* Co5 Si1 (space group P2/m, monoclinic): v2-sregTM calculated band gap 0.00 eV
* Ge1 Rb2 Te4 Zn1 (space group I4̄2m, tetragonal): OFR2 calculated band gap 0.62 eV
* N1 Ti2 Zr1 (space group Cmmm, orthorhombic): hybrid DFT (HSE06) calculated band gap 0.00 eV
* Ca5 Se4 Te1 (space group Immm, orthorhombic), under an applied pressure of 0.5 GPa: mBJ calculated band gap 2.45 eV
* C3 Nb1 Ta1 Ti1 (space group P3̄m1, trigonal): PBEsol+DMFT calculated band gap 0.00 eV
* As2 Ga3 N1 (space group I4̄m2, tetragonal), +1.5% (001) biaxial strain, out-of-plane dimension fixed: hybrid DFT (HSE06) calculated band gap 0.26 eV
* CsLaTl2I6 (space group R3): WC calculated band gap 2.70 eV
* Be1 Os1 Si1 (space group I4mm, tetragonal): B3LYP calculated band gap 1.58 eV
* Cd3 Mg2 S5 (space group Imm2, orthorhombic): DFT (PBEsol) calculated band gap 1.63 eV
* Sb1 Te1 Y2 (space group C2/m, monoclinic): DFT (r2SCAN) calculated band gap 0.00 eV
* CaGa2Se4 (space group P-42m): AM05 calculated band gap 1.00 eV
* AgAlO2 (space group P63/mmc), +3.38% shear strain between [11-20] and [0001]: DFT (LDA) calculated band gap 1.49 eV; vs lab value: unstrained AgAlO2 (orthorhombic β, Pna21): band gap = 2.95 eV
* Hg2 Mg2 Se3 Te1 (space group P4̄m2, tetragonal), (100) biaxial strain, ε = -0.8%: hybrid DFT (HSE06) calculated band gap 0.97 eV
* Ba2ScBiO6 (space group R-3): hybrid DFT (HSE06) (remark: doubtful) calculated band gap 3.66 eV
* Pt3 Ti8 Zn1 (space group C2/m, monoclinic): SOGGA calculated band gap 0.00 eV
* La2YHf (space group Pmmm): DFT (r2SCAN) calculated band gap 0.00 eV